{"formula": "intermetallic DyNiAl2", "sg": "Cmcm, #63", "xc": "r²SCAN", "net magnetic moment [μB per atom]": 1.29}
{"formula": "Co2Sn3", "sg": "P-4c2", "xc": "SCAN", "remark": "doubtful", "net magnetic moment [μB per atom]": 0.37}
{"formula": "intermetallic FeNi2Au", "sg": "R-3m, #166", "xc": "PBEsol+SOC", "net magnetic moment [μB per atom]": 0.99}
{"formula": "Fe6PtPd", "sg": "Fm-3m", "case": "+1% uniaxial strain along [001]", "xc": "WC", "net magnetic moment [μB per atom]": 2.08}
{"formula": "Ca2MgCo2", "sg": "Immm", "xc": "BEEF-vdW", "net magnetic moment [μB per atom]": 0.31}
{"formula": "CrCdO6I", "sg": "P312, #149", "xc": "MS-B86bl", "net magnetic moment [μB per atom]": 0.33}
{"formula": "intermetallic Mn3Sn", "sg": "Fm-3m, #225", "case": "uniaxial ε_[001] = -4.5%, ε⊥ = 0", "xc": "r2SCAN+rVV10", "remark": "not the ground state", "net magnetic moment [μB per atom]": 2.65}
{"formula": "Co3Pt5", "sg": "Pmm2", "xc": "MS0", "net magnetic moment [μB per atom]": 0.87}